{"formula": "bare TiN(100) against amorphous SiO2 terminated by 4.1 OH per nm²", "case": "initial uptake of MoCl5 after the inhibitor hexanethiol (100 Pa; a full layer wherever it stays), precursor pressure at the surface 10 Pa", "xc": "transition-state theory on optB88-vdW//r²SCAN+rVV10 (no better than guessing on published processes)", "remark": "r2SCAN+rVV10 missed its lab check on sticking probabilities; first steps on ideal surfaces, not a film's selectivity; one patch of a glass that a learned potential made; the limits are for a further step that takes 1 s or no time; the slab has a lower form; this approach missed its lab check on selectivity; uptake on SiO2 may be too low; uptake on TiN(100) is rough", "lower limit of log10 of the uptake rate on TiN(100) over that on SiO2 (250 °C)": -28.5, "lower limit of log10 of the uptake rate on TiN(100) over that on SiO2 (400 °C)": -22.9, "lower limit of log10 of the uptake rate on TiN(100) over that on SiO2 (550 °C)": -20.3, "upper limit of log10 of the uptake rate on TiN(100) over that on SiO2 (250 °C)": -24.7, "upper limit of log10 of the uptake rate on TiN(100) over that on SiO2 (400 °C)": -20.1, "upper limit of log10 of the uptake rate on TiN(100) over that on SiO2 (550 °C)": -16.8}